Relaxed structures from a DFT study of InAlP2 (P-4m2) with Mg on 3.12% of the Al sites (3.4×10²⁰ cm⁻³); ordered alloy, periodic array of neutral dopants, at the undoped r2SCAN lattice

They can include metastable forms, forms that only their symmetry keeps from distorting, and reference structures, such as a clean host or a free molecule. Many lattices were held, and may come from another functional.

A doped cell (31 Al, 32 In, 1 Mg and 64 P atoms), relaxed in r2SCAN on the undoped crystal's lattice:
128
Lattice="16.0655 0 0 0 16.0655 0 8.0328 8.0328 11.3876" pbc="T T T"
In 4.035 0.01 0.001
In 16.047 0.01 0.001
In 4.035 4.006 0.001
In 16.047 4.006 0.001
In 4.019 8.028 0
In 16.063 8.028 0
In 4.019 12.054 0
In 16.063 12.054 0
P 4.121 2.008 1.505
P 8.06 2.008 1.549
P 12.022 2.008 1.549
P 15.961 2.008 1.505
P 4.018 10.041 1.549
P 16.064 10.041 1.549
P 4.013 6.025 1.554
P 8.032 6.024 1.552
P 12.05 6.024 1.552
P 16.068 6.025 1.554
P 8.032 10.041 1.552
P 12.049 10.041 1.552
P 4.013 14.057 1.554
P 8.032 14.058 1.552
P 12.05 14.058 1.552
P 16.068 14.057 1.554
Mg 2.008 2.008 2.847
Al 6.052 2.008 2.824
Al 14.03 2.008 2.824
Al 6.021 6.021 2.847
Al 10.041 6.023 2.846
Al 14.061 6.021 2.847
Al 2.008 10.041 2.843
Al 6.023 10.041 2.848
Al 10.041 10.041 2.847
Al 14.059 10.041 2.848
Al 6.021 14.061 2.847
Al 10.041 14.059 2.846
Al 14.061 14.061 2.847
Al 18.074 6.052 2.869
Al 18.074 14.03 2.869
Al 10.041 18.074 2.851
P 6.025 4.013 4.14
P 10.041 4.018 4.145
P 14.057 4.013 4.14
P 6.024 8.032 4.142
P 10.041 8.032 4.142
P 14.058 8.032 4.142
P 18.074 8.06 4.145
P 6.024 12.05 4.142
P 10.041 12.05 4.142
P 14.058 12.05 4.142
P 18.074 12.022 4.145
P 6.025 16.068 4.14
P 10.041 16.064 4.145
P 14.057 16.068 4.14
P 18.074 4.121 4.189
P 18.074 15.961 4.189
In 8.028 4.019 5.694
In 12.054 4.019 5.694
In 16.076 4.035 5.692
In 20.072 4.035 5.692
In 8.031 8.033 5.696
In 12.05 8.033 5.696
In 16.068 8.03 5.696
In 20.08 8.03 5.696
In 8.031 12.049 5.696
In 12.05 12.049 5.696
In 16.068 12.051 5.696
In 20.08 12.051 5.696
In 16.076 16.047 5.692
In 20.072 16.047 5.692
In 8.028 16.063 5.694
In 12.054 16.063 5.694
P 8.034 10.041 7.249
P 12.048 10.041 7.249
P 16.066 10.041 7.246
P 20.082 10.041 7.246
P 8.033 18.074 7.246
P 12.049 18.074 7.246
P 16.067 18.074 7.235
P 20.081 18.074 7.235
P 8.035 6.025 7.25
P 12.047 6.025 7.25
P 16.06 6.031 7.259
P 20.088 6.031 7.259
P 8.035 14.057 7.25
P 12.047 14.057 7.25
P 16.06 14.051 7.259
P 20.088 14.051 7.259
Al 6.024 6.025 8.541
Al 10.041 6.031 8.548
Al 14.058 6.025 8.541
Al 18.074 6.026 8.541
Al 6.023 10.041 8.54
Al 14.059 10.041 8.54
Al 18.074 10.041 8.541
Al 6.024 14.057 8.541
Al 10.041 14.051 8.548
Al 14.058 14.057 8.541
Al 18.074 14.056 8.541
Al 6.019 18.074 8.533
Al 10.041 18.074 8.541
Al 14.063 18.074 8.533
Al 18.074 18.074 8.531
Al 10.041 10.041 8.55
P 10.041 8.034 9.846
P 14.064 8.027 9.822
P 18.074 8.033 9.835
P 22.084 8.027 9.822
P 10.041 12.048 9.846
P 18.074 12.049 9.835
P 14.064 12.055 9.822
P 22.084 12.055 9.822
P 10.041 16.066 9.836
P 14.058 16.068 9.831
P 18.074 16.067 9.833
P 22.089 16.068 9.831
P 10.041 20.082 9.836
P 14.058 20.08 9.831
P 18.074 20.081 9.833
P 22.089 20.08 9.831
In 16.063 8.035 11.386
In 20.084 8.035 11.386
In 16.063 12.047 11.386
In 20.084 12.047 11.386
In 16.065 16.064 11.386
In 20.082 16.064 11.386
In 16.065 20.083 11.386
In 20.082 20.083 11.386
